DFT results

Compound; System; Theory; Average length of the stretching bonds [Å]
α-cristobalite SiO₂(101) with a single-silanol density of 4.9 nm⁻²; band of the O-H stretch of weakly hydrogen-bonded OH bonded to Si (2 modes per cell) at the reacting site before the step O-SiMe3* + [AlMe2(OiPr)]2 → O-Al2Me3(OiPr)2* + SiMe4 (earlier: SiMe3(NMe2) binds at O-H and loses NMe2 as HNMe2), A_cell = 1.6 nm²; rev-vdW-DF2; 0.976